{"compound": "TiCuF₆", "space_group": "P1̄", "method": "HSEsol", "magnetic moment [Bohr magnetons per atom]": 0.12}
{"compound": "SnFe₆As", "space_group": "P6̄m2", "system": "ε_biax = -3% in the (0001) plane, all other strains zero", "method": "GGA-PBE", "magnetic moment [Bohr magnetons per atom]": 1.70}